Computed values

compound & symmetry & functional & average volume per atom [Å³/atom] \\
\hline
monoclinic MnPt2Se6 & C2/m & r²SCAN+rVV10 & 21.1 \\
tetragonal SrMn2As2 & I4/mmm & r2SCAN & 21.8 \\